Computed values

According to DFT (PBE), a Se atom occupying a Sb lattice site in ordered AlAs0.6Sb0.4 in No. 5 (substituted fraction x = 1/6) has a lattice parameter along the a axis of 13.17 Å, a cell length b of 5.909 Å, a c-axis lattice parameter of 9.318 Å, an average distance from the dopant site to its 4 nearest neighbors of 2.609 Å and an atomic volume change ΔΩ/Ω0 of -1.283 %.